Simulation summary

Within DFT (r2SCAN), Ga_Zn (site 1 of 3) in Cd₂HgZn₃S₆ in P3m1 (site fraction 1/12) (remark: doubtful: the moment doesn't fit the electron count, so bands are partly filled on this k-mesh) is found to have a net spin moment of the cell of 0.556 μB and a largest spin moment on one atom of 0.107 μB. A neutral As vacancy (site 1 of 6) in In2Al5As6Sb in Cm (42-atom cell) was studied in B1WC (remark: doubtful: the moment doesn't fit the electron count, so bands are partly filled on this k-mesh), where its net spin moment of the cell equals 1.999 μB and its largest spin moment on one atom equals 0.130 μB. Within DFT (r2SCAN), Hf_V in CuMnVO₄ in Cmcm (site fraction 1/4) (remark: not the ground state) is found to have a net spin moment of the cell of 19 μB and a largest spin moment on one atom of 4.431 μB. Within hybrid DFT (HSE06), V_Sc⁰ in Sc₂CrSbO₈ in Cmmm (24-atom supercell) is found to have a net spin moment of the cell of 1 μB, a largest spin moment on one atom of 0.202 μB and a calculated gap between filled and empty levels of 0.200 eV. Within DFT-PBEsol, Au_Hg in MgHgZnS₃ in C2 (site fraction 1/5) (remark: doubtful: it relaxed to a cell whose proportions differ from the given one's by over 8%) is found to have a net spin moment of the cell of 0.951 μB and a largest spin moment on one atom of 0.240 μB. Vanadium replacing Mo in Rb₂MoO₂S₂ in C2/c (site fraction 1/4) was studied in DFT-PBEsol, where its net spin moment of the cell equals 1 μB and its largest spin moment on one atom equals 0.287 μB. Cs₆Tl₃Ti₃Br₁₆Cl₂ in I4mm (long dopant–dopant distance) was studied in MGGAC, where its net spin moment of the cell equals 2.999 μB and its largest spin moment on one atom equals 0.937 μB. Cl substituting for I (site 1 of 2) in CsCrI3 in Pbcn (1 in 24) was studied in DFT-PBEsol, where its net spin moment of the cell equals 32 μB and its largest spin moment on one atom equals 3.749 μB. S_Br (next to 2 Ca and 1 Mn) in a sheet of Ca₂MnBr₆ (site fraction 1/18) was studied in DFT (r2SCAN), where its net spin moment of the cell equals 14 μB and its largest spin moment on one atom equals 4.618 μB. V_Hf⁰ in MnHfF₆ in Fm-3m (32-atom supercell) was studied in PBEsol+U, where its net spin moment of the cell equals 16 μB and its largest spin moment on one atom equals 4.549 μB. A neutral Al interstitial in FeAlF6 in P-31c (48-atom cell) was studied in r2SCAN+rVV10, where its net spin moment of the cell equals 27 μB and its largest spin moment on one atom equals 4.068 μB. Within DFT-PBEsol, Sr_La in Ba₂LaRuO₆ in P-1 (site fraction 1/4) (remark: not the ground state) is found to have a net spin moment of the cell of 11 μB and a largest spin moment on one atom of 1.509 μB. A neutral Be-on-As antisite in K4BeAs2 in R-3m (49-atom cell) was studied in DFT (r2SCAN), where its net spin moment of the cell equals 3 μB and its largest spin moment on one atom equals 0.376 μB. Fe_Os in OsClBr₃ in Cc (site fraction 1/6) was studied in r2SCAN+rVV10, where its net spin moment of the cell equals 16 μB and its largest spin moment on one atom equals 3.840 μB. C_N (5-fold site) in Mg₃N₂ (magnesium nitride) in P6₃/mmc (site fraction 1/28) was studied in DFT (LDA), where its net spin moment of the cell equals 1 μB and its largest spin moment on one atom equals 0.499 μB. Within DFT-PBEsol, Si substituting for Sb in CsKAgSb in P21/m (1 in 8) is found to have a net spin moment of the cell of 1 μB and a largest spin moment on one atom of 0.233 μB.